{"compound": "hexagonal Al1 Ir1 Ta1", "space_group": "P-62m", "method": "MS1", "cell volume per atom [Å³/atom]": 15}
{"compound": "cubic Ni1 V1", "space_group": "Pm-3m", "method": "HSE", "cell volume per atom [Å³/atom]": 13}